Calculated properties

r2SCAN+rVV10 gives Cd₄P₆ICl (C2, #5) (remark: doubtful: it includes the strain energy of another functional's geometry) a ΔH_mix relative to Cd₂P₃Cl (C2/c) and Cd₂P₃I (C2/c) of 4.726 meV/atom.